Simulation summary

PdNi3 (I4/mmm)
functional: EAM (force field)
K0: 157 GPa

PbLaPSe (R3m)
functional: MACE-MPA-0+D3(BJ) (machine-learned potential)
K0: 49 GPa

AgPd7Al8 (Cm)
functional: PET-OMat-S (machine-learned potential)
K0: 113 GPa

Fe2Ni12InGa (I4/mmm)
functional: PET-OMat-S (machine-learned potential)
K0: 176 GPa